According to GGA-PBE, trigonal ZrCs$_2$F$_6$ in P-3m1 has a mass density of 4.11 g cm⁻³, a signed distance to the hull of all other phases (positive above) of -57 meV per atom and a cohesive energy per atom of 5.05 eV per atom. According to r2SCAN+U, CoTaO4 in I41md has a mass density of 7.70 g cm⁻³. At the r2SCAN+rVV10 level, monoclinic AuAgSe$_3$ in C2/c shows a mass density of 6.90 g cm⁻³, a signed distance to the hull of all other phases (positive above) of 181 meV per atom and a cohesive energy per atom of 2.94 eV per atom. At the r2SCAN meta-GGA level, cubic GaMnSr$_2$O$_6$ in Fm-3m shows a mass density of 5.77 g cm⁻³, a signed distance to the hull of all other phases (positive above) of 89 meV per atom, a cohesive energy per atom of 5.09 eV per atom and a density of states at the Fermi energy of 0.44 per eV per atom. According to r2SCAN meta-GGA, hexagonal V$_4$CN$_3$ in P6$_3$/mmc has a mass density of 6.22 g cm⁻³, a signed distance to the hull of all other phases (positive above) of 67 meV per atom, a cohesive energy per atom of 6.18 eV per atom and a density of states at the Fermi energy of 0.36 per eV per atom. At the r2SCAN meta-GGA level, tetragonal HgAg$_2$O$_2$ in I4$_1$/a shows a mass density of 8.58 g cm⁻³, a signed distance to the hull of all other phases (positive above) of 65 meV per atom and a cohesive energy per atom of 2.58 eV per atom. At the r2SCAN meta-GGA level, tetragonal Zn$_3$Sm$_2$Li$_{10}$ in I4/mmm shows a mass density of 2.97 g cm⁻³, a signed distance to the hull of all other phases (positive above) of 33 meV per atom and a density of states at the Fermi energy of 0.53 per eV per atom. According to GGA-PBE, trigonal Nb$_7$C$_3$Te$_8$ in P-3m1 has a mass density of 7.00 g cm⁻³, a signed distance to the hull of all other phases (positive above) of 20 meV per atom, a cohesive energy per atom of 5.60 eV per atom and a density of states at the Fermi energy of 0.36 per eV per atom.